Computed values

* the aqueous cleavage of the Si-N bond of SiF3-N(SiH3)2 (a cluster model of silicon nitride) by OH⁻ with N(CH3)4⁺, 3 further explicit waters, etchant at 1 mol/L, its parts already together, associative path: ωB97M-V/C-PCM//B3LYP-D4 (remark: this method missed its lab check) Gibbs energy of the reactant complex relative to the separated reactants (25 °C) 31.2 kJ/mol, Gibbs energy of the intermediate relative to the separated reactants (adduct, 25 °C) -97.3 kJ/mol, Gibbs energy of the second transition state relative to the separated reactants (Si-N breaks and 2 H transfers, 25 °C) -9.4 kJ/mol, Gibbs energy of the product complex relative to the separated reactants (25 °C) -112.1 kJ/mol
* aqueous reaction Si(OH)2(OSiH3)(CH=CH2) + HF → SiF(OH)2(CH=CH2) + SiH3(OH), undissociated molecules at 1 mol/L in pure water, no explicit solvent: LC-ωPBE-D3(BJ)/SMD//B3LYP-D4 (remark: checked against only a few measurements; the continuum hydrates HF too weakly) Gibbs energy of reaction at 25 °C -28.5 kJ/mol
* gas-phase dissociation PH(iPr) → PH + iPr: PBE0-D3(BJ)//ωB97X-D3(BJ) (remark: not checked against measurements) bond dissociation energy at 0 K 2.59 eV
* In-Zn-O in the amorphous phase (In:Zn at. ratio 1:1), Zn atom (bonded to 5 O; 3.98 Å from the defect) at interstitial H (charge -1; as H on metal; nearest metals Zn at 1.8 Å, In at 1.9 Å, Zn at 2.0 Å, Zn at 3.0 Å and In at 3.1 Å): HSE06 on r²SCAN geometries (remark: such values missed their lab check; a learned potential made the glass; it may ionize in a larger cell; usually not the lowest form at this charge; the sign means little, as η is near 1) quadrupole coupling C_Q of ⁶⁷Zn -16.0 MHz
* perovskite BaTiO3, (001) film clamped to the lattice of SrVO3, space group P4mm, pseudocubic axes a ≤ b, single domain at 0 K and fixed strain: LDA (remark: the same calculation in r2SCAN+rVV10 missed its lab check; the cell is polar, so this may be a frozen ferroelectric's response; r2SCAN+rVV10 missed a lab check of how strain shifts anatase's soft mode) polarization induced by 1 MV/cm (normal to the film, in the softer sense) 1.52 μC/cm², energy density stored at 1 MV/cm (normal to the film, in the softer sense) 0.76 J/cm³
* rutile SnO2 [P42/mnm], Ni on Sn's site, charge 0: r2SCAN Bader charge of O (mean over 6 atoms 1.9 Å from the defect's centre) -1.12 e, Bader charge of Sn (mean over 2 atoms 3.1 Å from the defect's centre) 2.57 e, Bader charge of O (mean over 4 atoms 3.6 Å from the defect's centre) -1.28 e, Bader charge of Sn (mean over 3 atoms 3.7 Å from the defect's centre) 2.58 e, Bader charge of O (mean over 2 atoms 4.6 Å from the defect's centre) -1.28 e, Bader charge of Sn (one atom 4.8 Å from the defect's centre) 2.58 e
* gas-phase reaction Rh(hfac)(chd) + H2 → RhH(chd) + Hhfac, chd: 1,3-cyclohexadiene, hfac: hexafluoroacetylacetonato: ωB97M-V//PBE0-D3(BJ) (remark: not checked against measurements; the saddle lies below the separated products; oxidative addition wasn't searched) activation enthalpy at 298 K (one step, from separated reactants) 105.7 kJ/mol, Gibbs energy of activation at 298 K and 1 bar (one step, from separated reactants) 137 kJ/mol, Gibbs energy of activation at 500 K and 1 bar (one step, from separated reactants) 159 kJ/mol, Gibbs energy of activation at 700 K and 1 bar (one step, from separated reactants) 183 kJ/mol
* Pt substituting for one Rh atom at a depth of 3.7 Å in Rh(100): rev-vdW-DF2 (remark: this method missed its lab check on pure metals) substitution energy (Pt taken from solid Pt, Rh returned to solid Rh) -0.06 eV